First-principles data

r2SCAN meta-GGA gives B2 TiCo in Pm-3m a maximum on-site magnetic moment of 1.40 μ_B, a saturation magnetization of 0.39 T, a magnitude of the spin polarization at the Fermi level of 66 % and an E(lowest non-FM order) − E(FM) of 83.8 meV per magnetic atom. r2SCAN meta-GGA predicts that ScMgGe in Pnma has a maximum on-site magnetic moment of 0.21 μ_B, a saturation magnetization of 0.09 T, a magnitude of the spin polarization at the Fermi level of 11 % and an E(lowest non-FM order) − E(FM) of 4 meV per magnetic atom. r2SCAN meta-GGA predicts that CeAu4Si12 in Im-3, no. 204 has a maximum on-site magnetic moment of 1.00 μ_B and a magnitude of the spin polarization at the Fermi level of 0.0 %. r2SCAN meta-GGA predicts that ScRu3Si2 in P6/mmm, no. 191 (remark: the magnetic order is undecided) has a maximum on-site magnetic moment of 0.35 μ_B, a saturation magnetization of 0.12 T, a magnitude of the spin polarization at the Fermi level of 18 % and an E(lowest non-FM order) − E(FM) of 4 meV per magnetic atom. r2SCAN meta-GGA predicts that HfZrTc in I4mm, no. 107 (remark: the magnetic order is undecided) has a maximum on-site magnetic moment of 0.28 μ_B, a saturation magnetization of 0.00 T, a magnitude of the spin polarization at the Fermi level of 0.0 % and an E(lowest non-FM order) − E(FM) of -2.6 meV per magnetic atom. r2SCAN meta-GGA gives Bi2FeCrO6 in R3 a maximum on-site magnetic moment of 3.81 μ_B, a saturation magnetization of 0.19 T and an E(lowest non-FM order) − E(FM) of -58 meV per magnetic atom. r2SCAN+rVV10 gives Y6RuI10 in P-1, no. 2 a maximum on-site magnetic moment of 0.19 μ_B, a saturation magnetization of 0.00 T and an E(lowest non-FM order) − E(FM) of -2.7 meV per magnetic atom. r2SCAN meta-GGA predicts that Cu8Zn9NiS18 in P31m, no. 157 (remark: the magnetic order is undecided) has a maximum on-site magnetic moment of 0.95 μ_B, a saturation magnetization of 0.01 T, a magnitude of the spin polarization at the Fermi level of 28 % and an E(lowest non-FM order) − E(FM) of 3 meV per magnetic atom. r2SCAN+rVV10 predicts that Ti5Te4 in I4/m, no. 87 has a maximum on-site magnetic moment of 0.75 μ_B, a saturation magnetization of 0.00 T, a magnitude of the spin polarization at the Fermi level of 0.0 % and an E(lowest non-FM order) − E(FM) of -11.6 meV per magnetic atom. r2SCAN meta-GGA predicts that TiNbO2 in R-3m, no. 166 (remark: the magnetic order is undecided) has a maximum on-site magnetic moment of 0.07 μ_B, a saturation magnetization of 0.03 T, a magnitude of the spin polarization at the Fermi level of 21 % and an E(lowest non-FM order) − E(FM) of 1 meV per magnetic atom. r2SCAN+rVV10 predicts that Th2SnTe in Fm-3m, no. 225 has a maximum on-site magnetic moment of 0.34 μ_B, a saturation magnetization of 0.14 T, a magnitude of the spin polarization at the Fermi level of 5 % and an E(lowest non-FM order) − E(FM) of 9 meV per magnetic atom. BEEF-vdW gives CsLa2Te3 in P-6m2, no. 187 a maximum on-site magnetic moment of 0.20 μ_B, a saturation magnetization of 0.04 T, a magnitude of the spin polarization at the Fermi level of 17 % and an E(lowest non-FM order) − E(FM) of 0.0 meV per magnetic atom. r2SCAN meta-GGA gives Ti2Mo in I4/mmm, no. 139 a maximum on-site magnetic moment of 0.36 μ_B, a saturation magnetization of 0.21 T, a magnitude of the spin polarization at the Fermi level of 8 % and an E(lowest non-FM order) − E(FM) of 3 meV per magnetic atom. r2SCAN meta-GGA gives ScVNi6 in P6_3/mmc, no. 194 a maximum on-site magnetic moment of 0.41 μ_B, a saturation magnetization of 0.02 T, a magnitude of the spin polarization at the Fermi level of 77 % and an E(lowest non-FM order) − E(FM) of 5.4 meV per magnetic atom. r2SCAN+rVV10 predicts that CsAmCl3 in P4/mbm, no. 127 has a maximum on-site magnetic moment of 6.50 μ_B, a saturation magnetization of 0.48 T and an E(lowest non-FM order) − E(FM) of 5 meV per magnetic atom. r2SCAN+U predicts that La2CuFeO6 in R-3, no. 148 has a maximum on-site magnetic moment of 3.76 μ_B and a saturation magnetization of 0.30 T. r2SCAN meta-GGA gives Ca2ReOs3 in P6_3/mmc, no. 194 (remark: the magnetic order is undecided) a maximum on-site magnetic moment of 0.22 μ_B, a saturation magnetization of 0.08 T, a magnitude of the spin polarization at the Fermi level of 13 % and an E(lowest non-FM order) − E(FM) of 1.8 meV per magnetic atom. r2SCAN meta-GGA gives V2Al in I4/mmm, no. 139 a maximum on-site magnetic moment of 0.68 μ_B, a saturation magnetization of 0.00 T, a magnitude of the spin polarization at the Fermi level of 0.0 % and an E(lowest non-FM order) − E(FM) of -2 meV per magnetic atom. r2SCAN+rVV10 gives AcCrS3 in R-3c, no. 167 a maximum on-site magnetic moment of 2.71 μ_B, a saturation magnetization of 0.00 T and an E(lowest non-FM order) − E(FM) of -30 meV per magnetic atom. r2SCAN+rVV10 predicts that Ta2Si2CN4 in P-6m2, no. 187 has a maximum on-site magnetic moment of 0.24 μ_B, a saturation magnetization of 0.00 T and an E(lowest non-FM order) − E(FM) of -10.3 meV per magnetic atom. r2SCAN+U gives Li3CrF6 in R3, no. 146 (remark: the magnetic order is undecided) a maximum on-site magnetic moment of 2.41 μ_B, a saturation magnetization of 0.36 T and an E(lowest non-FM order) − E(FM) of 0.0 meV per magnetic atom. r2SCAN meta-GGA gives ScMnRh2 in Fm-3m, no. 225 a maximum on-site magnetic moment of 3.96 μ_B, a saturation magnetization of 0.86 T, a magnitude of the spin polarization at the Fermi level of 44 % and an E(lowest non-FM order) − E(FM) of 30.8 meV per magnetic atom. r2SCAN meta-GGA predicts that MoSi2-type FeAl2 in I4/mmm has a maximum on-site magnetic moment of 0.91 μ_B, a saturation magnetization of 0.00 T, a magnitude of the spin polarization at the Fermi level of 0.0 % and an E(lowest non-FM order) − E(FM) of -17 meV per magnetic atom. r2SCAN meta-GGA predicts that VCrH3 in P4/nmm has a maximum on-site magnetic moment of 2.66 μ_B, a saturation magnetization of 0.00 T, a magnitude of the spin polarization at the Fermi level of 0.0 % and an E(lowest non-FM order) − E(FM) of -301 meV per magnetic atom. r2SCAN meta-GGA gives NaYCu2O4 in P4/mmm a maximum on-site magnetic moment of 0.48 μ_B, a saturation magnetization of 0.00 T and an E(lowest non-FM order) − E(FM) of -42 meV per magnetic atom. r2SCAN meta-GGA predicts that ReCoC in P6_3mc, no. 186 has a maximum on-site magnetic moment of 1.71 μ_B, a saturation magnetization of 0.67 T, a magnitude of the spin polarization at the Fermi level of 7 % and an E(lowest non-FM order) − E(FM) of 34 meV per magnetic atom. r2SCAN+rVV10 predicts that Y2Ru2I in P63/mmc (remark: the magnetic order is undecided) has a maximum on-site magnetic moment of 0.61 μ_B, a saturation magnetization of 0.11 T, a magnitude of the spin polarization at the Fermi level of 13 % and an E(lowest non-FM order) − E(FM) of 0.0 meV per magnetic atom. r2SCAN meta-GGA gives CuMnInSe2 in Cm, no. 8 a maximum on-site magnetic moment of 4.05 μ_B, a saturation magnetization of 0.00 T and an E(lowest non-FM order) − E(FM) of -142 meV per magnetic atom. r2SCAN meta-GGA gives CaScFeH6 in F-43m, no. 216 a maximum on-site magnetic moment of 0.55 μ_B, a saturation magnetization of 0.15 T, a magnitude of the spin polarization at the Fermi level of 100 % and an E(lowest non-FM order) − E(FM) of 11 meV per magnetic atom. r2SCAN meta-GGA predicts that Y3CSb in Cmcm, no. 63 has a maximum on-site magnetic moment of 0.08 μ_B, a saturation magnetization of 0.07 T, a magnitude of the spin polarization at the Fermi level of 34 % and an E(lowest non-FM order) − E(FM) of 63 meV per magnetic atom. r2SCAN meta-GGA predicts that HfCo3BeB in P-6m2, no. 187 (remark: the magnetic order is undecided) has a maximum on-site magnetic moment of 0.57 μ_B, a saturation magnetization of 0.06 T, a magnitude of the spin polarization at the Fermi level of 27 % and an E(lowest non-FM order) − E(FM) of -2 meV per magnetic atom. r2SCAN+rVV10 predicts that RbEuCl3 in Pm-3m, no. 221 has a maximum on-site magnetic moment of 6.83 μ_B, a saturation magnetization of 0.47 T and an E(lowest non-FM order) − E(FM) of 1 meV per magnetic atom.